First-principles data

optB88-vdW//PBE0-D3(BJ) run on gas-phase reaction cyclo[C(CH2CH3)(SiCl3)CHCHCHCH] → cyclo[C(SiCl3)CHCHCHCH] + C2H5 finished: reaction enthalpy at 298 K = 278.3 kJ/mol
PBE0-D3(BJ)//ωB97X-D3(BJ) run on gas-phase reaction SiCl3(CH2CH2CH3) + cyclo[OSiH2OSiH2OSiH2OSiH2] → SiCl2(CH2CH2CH3)(OSiH2OSiH2OSiH2OSiH2Cl), second reactant: a molecular model of a siloxane ring of four Si; surface modeled: silica (remark: not checked against measurements) finished: reaction enthalpy at 298 K = -33.3 kJ/mol
r²SCAN-D4//PBE0-D3(BJ) run on gas-phase reaction Ru(EtCp)Et(CO)2 + NH3 → RuEt(NH2)(CO)2 + EtCpH (remark: not checked against measurements) finished: reaction enthalpy at 298 K = 181.5 kJ/mol
PW6B95-D3(BJ)//ωB97X-D3(BJ) run on the gas-phase addition CrO2Cl2 + NH3 → CrO(NH2)(OH)Cl2 (remark: not checked against measurements; a species has a lower, rearranged form) finished: reaction enthalpy at 298 K = 80.8 kJ/mol
ωB97M(2)//PBE0-D3(BJ) run on gas-phase reaction Al(N(CH3)2)(C2H5)2 → Al(N(CH3)2)(C2H5)(CH2) + CH3 (remark: not checked against measurements) finished: reaction enthalpy at 298 K = 347.0 kJ/mol
ωB97M-V//ωB97X-D3(BJ) run on exchange reaction BCl3(g) + BH3(g) → BHCl2(g) + BH2Cl(g) (remark: not checked against measurements) finished: reaction enthalpy at 298 K = -25.3 kJ/mol, Gibbs energy of reaction at 100 °C and 1 bar = -34.4 kJ/mol, Gibbs energy of reaction at 200 °C and 1 bar = -36.6 kJ/mol, Gibbs energy of reaction at 300 °C and 1 bar = -38.7 kJ/mol, Gibbs energy of reaction at 400 °C and 1 bar = -40.8 kJ/mol
r²SCAN-D4//PBE0-D3(BJ) run on gas-phase reaction GeCl3(StBu) → GeCl3(SH) + Me2C=CH2 (remark: not checked against measurements) finished: reaction enthalpy at 298 K = 83.0 kJ/mol
PBE0-D3(BJ)//ωB97X-D3(BJ) run on the gas-phase abstraction SiHCl3 + H → SiCl3 + H2 finished: reaction enthalpy at 298 K = -50.3 kJ/mol